DFT results

DFT-r2SCAN predicts that CsK4H5 (space group C2/m, no. 12) has a static dielectric constant of 8.
WC gives Y2PtGa3 (space group Cm, no. 8) (remark: doubtful: it includes the strain energy of another functional's geometry) a formation energy of -0.9 eV/atom.
DFT-HSE06 gives Y4Ti4Ga3Ge (space group I4mm, no. 107) (constrained to the Y4Ti4Si3Ge lattice) a calculated band gap of 0.0 eV.
DD-RSH-CAM gives silver aluminate (AgAlO2) (space group P63/mmc, no. 194) (+2.25% [1-100] uniaxial strain, lateral dimensions fixed) a calculated band gap of 3.4 eV. In experiments on unstrained AgAlO2 (β, cristobalite type), the band gap is 2.95 eV.